Q: What does r2SCAN, of the electrons alone, at long wavelengths give for NaVO2F2 in P21?
A: The n is 1.785 and the birefringence Δn is 0.524.